formula & case & theory & remark & result \\
\hline
CH4 adsorbed on Ru/Si-terminated CsCl-type RuSi(110) & - & rev-vdW-DF2 & this method missed its lab check & energy of adsorption (negative = exothermic) -0.13 eV \\
C$_2$H$_6$* dissociation to C$_2$H$_5$* + H* on the CoSi$_2$(110) surface exposing both Co and Si & - & RPBE//rev-vdW-DF2 & the reactant is unbound in this method, so this means little & activation barrier relative to the adsorbed reactant 1.15 eV \\
O/TiN(111) (1 ML in bulk-continuation N sites, 1/3 of the O present as OH) & C atom (in a molecule with no bond to the surface; bonded to 3 H and N; one of 3 alike) of intact adsorbed NMe3, coverage 1.08 per nm² & r²SCAN ΔSCF on r²SCAN+rVV10 geometries & its lab check passed, but had no case like this; an idealized termination; the hole is probably overscreened in this small cell; a charge-transfer final state, so the main line may lie higher & E$_B$(C 1s) (E$_F$ = 0, calibrated to one experimental line) 287.68 eV \\
RuCl4* + Si(CH3)3* → RuCl3* + SiCl(CH3)3* on Ru(0001) & - & optB88-vdW//rev-vdW-DF2 & the same calculation in rev-vdW-DF2 missed its lab check; close to its periodic image, so may depend on the cell's size; the barrier may be too low, as DFT didn't follow the whole path; only an estimate, as no saddle converged & energy barrier measured from the isolated adsorbed reactants 2.35 eV \\